First-principles data

the reaction cyclo[C(CH2CH3)CH2CH2CHCH]* → EtCpH* + H* on Ru(10-15), EtCpH: 1-ethylcyclopentadiene
functional: rev-vdW-DF2
remark: this method missed its lab check
energy barrier for the surface reaction from the adsorbed initial state: 0.17 eV

the reaction HCOOH* → COOH* + H* on Mo(110) precovered with 1.7 PhEt per nm², 1.75 nm² cell, PhEt: ethylbenzene
functional: rev-vdW-DF2
remark: this method missed its lab check on clean surfaces' barriers; the barrier may be too high, as the path starts above the reactants' lowest state; the search may have missed a lower arrangement of the layer
energy barrier for the surface reaction from the adsorbed initial state: 0.44 eV
transition-state energy relative to the separately adsorbed products: 0.98 eV